DFT results

- PbHfSi3O9 (space group P-6c2): GGA-PBEsol cell volume per atom 13.7 Å^3/atom
- Pd1 Se2 (space group Pbca), neutral Pd-on-Se antisite defect (Pd_{Se}), 24-atom cell, Se-rich: MACE-MPA-0 (machine-learned potential) (remark: doubtful: it includes the strain energy of another functional's geometry) defect formation energy 1.45 eV
- Co5 Fe4 Ni1 Ru2 (space group I4/mmm): r²SCAN (remark: doubtful: it includes the strain energy of another functional's geometry) formation energy referenced to the P4/mmm phases of RuFe2Ni3 and RuFe2Co3 142.0 meV per atom
- Al1 Ga1 N2, slab cut parallel to the (11-20) plane, about 8 Å thick, with In for the outermost Ga: r²SCAN electron affinity 3.74 eV
- C1 N1 Nb1 Ta1 (space group P-6), P substitutional on C (P_{C}), 11.1% P: r²SCAN lattice parameter a 5.316 Å, c-axis lattice parameter 5.922 Å, mean distance between the dopant and its 5 nearest neighbours 2.398 Å, change in cell volume per atom 2.320 %
- zinc blende ZnS (space group F-43m), neutral S vacancy defect (Vac_{S}), 32-atom cell: LDA calculated width of the largest electronic gap close to EF 2.409 eV, calculated E_LUMO − E_HOMO 2.409 eV [expt.: undoped ZnS (cubic, F-43m): band gap = 3.8 eV (single crystal)]
- Al1 Cu2 Ga1 O4 (space group P-3m1), (10-10)-oriented surface, 7.6 Å film: GGA-PBEsol electron affinity 4.06 eV
- rutile WO2, (100)-oriented surface, 10.0 Å film: WC (remark: doubtful: it includes the strain energy of another functional's geometry) surface energy σ 1.69 J m⁻²